DFT results

BEEF-vdW run on Zr3CoNi2Si3 (space group P-62m) finished: density of states within about 0.2 eV of the Fermi level = 0.567 states/eV per atom
PBEsol+U run on Ca2MgAsClI2 (space group Pm) finished: mean electron effective mass = 0.33 electron masses
LDA run on Mg2CuSn (space group F-43m), with the lattice vectors of Li2CuSn finished: calculated band gap = 0.00 eV
OFR2 run on Ti2CS (space group R3m) (remark: doubtful: the average over energy may be far from the value at the Fermi level itself, and can even change the other way) finished: density of states within about 0.2 eV of the Fermi level = 0.171 states/eV per atom
HSE06 run on InAl4P3As2 (space group I-4m2), with the lattice vectors of InGa4P3As2 finished: calculated band gap = 1.88 eV
PBEsol run on GaAl3P3As (space group P3m1) finished: volume = 21.0 Å³ per atom
LDA (VWN) run on Sc4In2O (space group I4/mmm) finished: density of states within about 0.2 eV of the Fermi level = 0.588 states/eV per atom
PBEsol run on Mg3HgO4 (space group Cmmm) finished: bulk modulus = 150 GPa